Simulation summary

Ti₄Zr₂C₅ (R-3m, rhombohedral), neutral titanium on the zirconium site (Ti_Zr), pure-element reservoirs, 33-atom supercell | HSE06 (remark: doubtful: it includes the strain energy of another functional's geometry) | formation energy 0.86 eV
In₂BAs₃ (P3m1, trigonal), neutral arsenic vacancy (V_As) (site 5 of 6), pure-element reservoirs, 48-atom supercell | MS1 (remark: doubtful: it includes the strain energy of another functional's geometry) | formation energy 1.58 eV
SiC (Amm2, orthorhombic), neutral carbon vacancy (V_C) (next to 4 Si), C-rich limit, 48-atom supercell | AM05 (remark: doubtful: it includes the strain energy of another functional's geometry) | formation energy 1.44 eV
SnSi15 (P3m1), neutral Si vacancy (site 11 of 15), 64-atom cell, Sn-rich | AM05 (remark: doubtful: it includes the strain energy of another functional's geometry) | formation energy 2.71 eV
La5GaTe8 (I-4), neutral Te vacancy (site 1 of 2), 28-atom cell, from the pure elements | r2SCAN | formation energy 3.28 eV
InSbCl6 (P312), neutral Cl vacancy, 24-atom cell, from the pure elements | r2SCAN+D3(BJ) | formation energy 2.81 eV
ordered Sn₀.₂₅Si₀.₂₅Ge₀.₅ (P3m1, trigonal), neutral silicon on the germanium site (Si_Ge) (site 4 of 4), pure-element reservoirs, 32-atom supercell | PET-OMat-S (machine-learned potential) | formation energy 0.10 eV
Sr₂Zn₃SnGe₄ (P-4m2, tetragonal), neutral zinc on the germanium site (Zn_Ge) (site 1 of 3), pure-element reservoirs, 30-atom supercell | MACE-MPA-0 (machine-learned potential) | formation energy 0.13 eV
Ba₂MgCu₂ (P4/mbm, tetragonal), neutral barium vacancy (V_Ba), pure-element reservoirs, 40-atom supercell | PET-OMat-S (machine-learned potential) | formation energy 1.74 eV
LiCaCl3 (R3c), neutral Ca vacancy, 40-atom cell, from the pure elements | HSE06 (remark: doubtful: it includes the strain energy of another functional's geometry) | formation energy 11.17 eV
Sn2SiGe3 (P1), neutral Ge vacancy (site 2 of 6), 24-atom cell, from the pure elements | r2SCAN (remark: doubtful) | formation energy 2.10 eV
chalcopyrite GaAlAs2 (I-42d), neutral Ga-on-As antisite, 40-atom cell, from the pure elements | rMS-RPBEl (remark: doubtful: it includes the strain energy of another functional's geometry) | formation energy 2.92 eV
Na2SnBr4 (Cmmm), neutral Br vacancy (5-fold site), 28-atom cell, from the pure elements | r2SCAN+rVV10 | formation energy 3.59 eV
NbVFe₂ (P4/mmm, tetragonal), neutral vanadium vacancy (Vac_V), pure-element reservoirs, 32-atom supercell | r2SCAN (remark: doubtful) | formation energy 2.97 eV
YRh3Cu2 (P6/mmm), neutral Cu-on-Rh antisite, 36-atom cell, from the pure elements | HSE06 (remark: doubtful: it includes the strain energy of another functional's geometry) | formation energy -0.17 eV
Hf₃FeCo₂ (P-3m1, trigonal), neutral iron on the hafnium site (Fe_Hf) (next to 7 Co and 1 Fe), pure-element reservoirs, 36-atom supercell | MACE-MPA-0 (machine-learned potential) | formation energy 1.27 eV